monoclinic AlGa3N4 [Pm, monoclinic], Cd dopant on a Ga site (CdGa) (site 2 of 3), on 1 of 12 sublattice sites by PBEsol (remark: doubtful) → net μ_spin per cell 0.438 μB, maximum site-projected spin moment 0.057 μB
tetragonal TiZrPb2O6 [P4mm, tetragonal], Bi dopant on a Pb site (BiPb) (site 2 of 2), on 1 of 8 sublattice sites by PBE (remark: doubtful) → net μ_spin per cell 0.000 μB, maximum site-projected spin moment 0.000 μB
orthorhombic LiC [Immm, orthorhombic], Al dopant on a C site (AlC), -1.5% biaxial strain in the (100) plane, 1/16 doping by revPBE → net μ_spin per cell 0.995 μB, maximum site-projected spin moment 0.085 μB
zinc-blende AlAs [F-43m, cubic], Si dopant on an As site (SiAs), on 1 of 27 sublattice sites by r2SCAN+rVV10 (remark: doubtful) → net μ_spin per cell 0.249 μB, maximum site-projected spin moment 0.031 μB
trigonal Al4Se3S [P3m1, trigonal], Cd dopant on an Al site (CdAl) (site 4 of 4), on 1 of 16 sublattice sites by r2SCAN+D3(BJ)-ATM → net μ_spin per cell 1 μB, maximum site-projected spin moment 0.063 μB
GaInO3 II, neutral Ga-site vacancy (VGa), cell size N_atoms = 30 by PBEsol → net μ_spin per cell 2.999 μB, maximum site-projected spin moment 0.423 μB
CaZrTa2O8 [C2], neutral Ta vacancy (site 2 of 2), 24-atom cell by PBE (remark: doubtful) → net μ_spin per cell 5 μB, maximum site-projected spin moment 0.630 μB
trigonal Cd6SSe2Te3 [P3m1, trigonal], neutral Cd-site vacancy (VCd) (site 2 of 6), cell size N_atoms = 36 by PBEsol (remark: doubtful) → net μ_spin per cell 0.352 μB, maximum site-projected spin moment 0.023 μB
fcc Ni, Ru substitutional (RuNi), on 1 of 27 sublattice sites by PBE (remark: doubtful) → net μ_spin per cell 17.8 μB
rhombohedral AlBN2 [R3m, rhombohedral], neutral N-site vacancy (VN) (next to 1 B), cell size N_atoms = 28 by r²SCAN → net μ_spin per cell 0.999 μB, maximum site-projected spin moment 0.231 μB
Mg2CdZn3O6 [R3], neutral Zn vacancy, 24-atom cell by PBEsol → net μ_spin per cell 2 μB, maximum site-projected spin moment 0.345 μB
cristobalite-type BAsO4 [I-4, tetragonal], neutral As-site vacancy (VAs), cell size N_atoms = 30 by PBEsol → net μ_spin per cell 1 μB, maximum site-projected spin moment 0.157 μB
chalcopyrite ZnGeP2 [I-42d], neutral Zn vacancy, 40-atom cell by r²SCAN (remark: doubtful: the moment doesn't fit the electron count, so bands are partly filled on this k-mesh) → net μ_spin per cell 1.153 μB, maximum site-projected spin moment 0.095 μB
InGaMgO4 [R3m], N substituting for O (next to 3 In and 1 Mg), 6.25% N by PBE+rVV10L → net μ_spin per cell 0.999 μB, maximum site-projected spin moment 0.423 μB
monoclinic Li6GeMoO8 [P2, monoclinic], neutral Li-site vacancy (VLi) (site 5 of 6), cell size N_atoms = 32 by SCAN (remark: doubtful) → net μ_spin per cell 0.375 μB, maximum site-projected spin moment 0.080 μB
monoclinic Na3BN2 [P21/c, monoclinic], neutral Na-site vacancy (VNa) (11-fold site), cell size N_atoms = 24 by PBE (remark: doubtful) → net μ_spin per cell 0.999 μB
rhombohedral AlYO3 [R32, rhombohedral], N dopant on an O site (NO) (next to 2 Al and 2 Y), N doping level: 16.7% by PBEsol → net μ_spin per cell 1 μB, maximum site-projected spin moment 0.526 μB
CdI2-type MgBr2, Se dopant on a Br site (SeBr), -0.5% biaxial strain in the (0001) plane, 1/18 doping by LDA → net μ_spin per cell 0.999 μB, maximum site-projected spin moment 0.424 μB
wurtzite MgTe, neutral Li interstitial (Li_i), cell size N_atoms = 36 by PBE (remark: doubtful) → net μ_spin per cell 0.499 μB, maximum site-projected spin moment 0.016 μB
trigonal SnSi5C6 [P3m1, trigonal], P dopant on a C site (PC) (site 6 of 6), on 1 of 24 sublattice sites by PBEsol (remark: doubtful) → net μ_spin per cell 0.243 μB, maximum site-projected spin moment 0.007 μB
rhombohedral FeBi2LaO6 [R3, rhombohedral], neutral Fe-on-Bi antisite (FeBi) (site 1 of 2), cell size N_atoms = 30 by PBE+U → net μ_spin per cell 20 μB, maximum site-projected spin moment 3.891 μB
hexagonal Ni2RbCsCl6 [P-6m2, hexagonal], neutral F interstitial (F_i), cell size N_atoms = 30 by PBEsol → net μ_spin per cell 11 μB, maximum site-projected spin moment 1.411 μB
LuScSi2O7 [C2], neutral Si vacancy, 33-atom cell by PBE → net μ_spin per cell 4 μB, maximum site-projected spin moment 0.817 μB
hexagonal Ge3Si3N8 [P-6, hexagonal], Bi dopant on a Ge site (BiGe), on 1 of 6 sublattice sites by AM05 (remark: doubtful) → net μ_spin per cell 0.500 μB, maximum site-projected spin moment 0.112 μB